Computed values

Compound & Symmetry & Case & Method & Remark & Smallest-magnitude principal value of the ²⁷Al hyperfine tensor [MHz] & Principal ²⁷Al hyperfine coupling of second-largest magnitude [MHz] & Largest-magnitude principal value of the ²⁷Al hyperfine tensor [MHz] \\
\hline
alpha-Al2O3 & R-3c & Ca on Al's site next to a vacancy of O, charge 0, spin 1/2, about C1 symmetry, nucleus: Al with 5 O at 1.83 to 1.96 Å, with the most spin & hybrid DFT (HSE06) & the isotropic part lacks core polarization & 222 & 222 & 279 \\
wurtzite AlN & P63mc & Pd on Al's site, charge +1, spin 1, about C3v symmetry, nucleus: Al with 4 N at 1.87 to 1.93 Å, 3.19 Å from the atom with the most spin, mean of 3 alike & hybrid DFT (HSE06) & the isotropic part lacks core polarization & 2.91 & 3.30 & 4.52 \\